clean (100)-oriented tungsten surface, one impact of a neutral 25 eV He atom, at normal incidence, lateral offsets 1.45 Å and 1.70 Å from two W atoms at the top, surface at 0 K
functional: r2SCAN molecular dynamics
remark: one trajectory, not a mean
exit energy of the reflected He: 15.58 eV
fraction of incident energy retained by the reflected He: 62.3 %
polar emission angle of reflected helium, measured from the target normal: 15 deg
scattering angle θ of reflected helium (from the direction of incidence): 165 deg